Computed values

## Ge1 Si1 Sn2 (P-4m2)
LDA results
ΔEf: 0.08 eV/atom

## Hf3 N4 Ti1 (Imm2)
LDA results
ΔEf: -2.11 eV/atom

## Ba2 O9 Sr1 Ti3 (P4/mmm)
r²SCAN results
ΔEf: -3.46 eV/atom

## As2 Cr2 I2 V1 (C2/m)
GGA-PBEsol results
ΔEf: -0.02 eV/atom

## Al7 As3 P4 (R3m), R3m configuration, 29% heteroatomic pairs
LDA results
remark: doubtful: it includes the strain energy of another functional's geometry
ΔEf: -0.55 eV/atom

## As1 Ga3 In4 P6 (R3m)
GGA-PBEsol results
ΔEf: -0.24 eV/atom

## O4 Ta1 V1 (P2/m)
GGA-PBE results
remark: not the ground state
ΔEf: -2.56 eV/atom

## AgPAsI (Pmm2)
GGA-PBEsol results
ΔEf: 0.23 eV/atom